DFT-PBEsol gives perovskite TlMnF₃ (+2% uniaxial strain along [001], other dimensions held) (remark: doubtful) an electron effective mass of 0.48 m₀. DFT-PBEsol predicts that RuPd3Ge2Si2 (space group P4mm) (+1.5% biaxial strain in the (001) plane) has an ε_zz (z normal to the (001) plane) of -1.325 %. DFT-r2SCAN predicts that RuCoNi2Si8 (space group R-3m) (at 9 GPa) has a ΔV/V of -4.334 %. DFT-HSE06 predicts that antiperovskite Sc₃InN (space group Pm3̄m) (at 3 GPa) has a density of electronic states g(E) within roughly 0.2 eV on either side of the Fermi level of 0.369 states/eV per atom. r2SCAN+SOC predicts that tetragonal Ta₈Si (space group I4/mmm) has a density of electronic states g(E) within roughly 0.2 eV on either side of the Fermi level of 0.828 states/eV per atom. DFT-PBEsol gives tetragonal Ta₂RuCo (space group P4/mmm) (at 4 GPa) a ΔV/V of -1.525 %. DFT-r2SCAN gives trigonal Ga₂B₂As₃Sb (space group P3m1) (+2% biaxial strain in the (10-10) plane, other dimensions held) a ⟨d_NN⟩ of 2.268 Å, a shortest bond length from Sb to its first coordination sphere of 2.533 Å and a d_max from Sb to its first coordination shell of 2.677 Å. revTPSS gives hexagonal ordered Hf₀.₅Zr₀.₅C (space group P6̄m2) (remark: doubtful: it includes the strain energy of another functional's geometry) an E_f of -1.0 eV atom⁻¹. PBEsol+U gives rhombohedral CuAlS₂ (space group R3̄m) an electron effective mass of 0.40 m₀. As measured, CuAlS2 (I-42d) has an electron mass of 0.12 m_e (single crystal, exciton reflectivity analysis). SCAN gives B11 TiAu (space group P4/nmm) (-0.8% uniaxial strain along [001]) a density of electronic states g(E) within roughly 0.2 eV on either side of the Fermi level of 0.514 states/eV per atom, an average Fermi velocity of 4.118 10⁵ m/s, a strain energy of 0.312 meV atom⁻¹ and a uniaxial stress (+ tensile, − compressive) of -0.637 GPa. MACE-MPA-0 (machine-learned potential) predicts that hexagonal U₂Co₃Si (space group P6₃/mmc) (+2.4% biaxial strain in the (0001) plane) has a volume of 14 Å^3/atom. HSE06+D3 predicts that monoclinic C₁₄H₁₀Br₂ (space group P2₁/c) (at 1 GPa) has a theoretical bandgap energy of 4.5 eV.